Calculated properties

Crystal & Symmetry & System & Functional & Result \\
\hline
Hf$_6$Zn$_4$InPb & I4/mmm & - & SCAN+rVV10 & DOS near E$_F$ (about ±0.4 eV) 0.702 states/eV per atom \\
EuCu$_2$Si$_2$ & I4/mmm & pressure: 16 GPa & PBEsol & net magnetization 1.32 μB/atom \\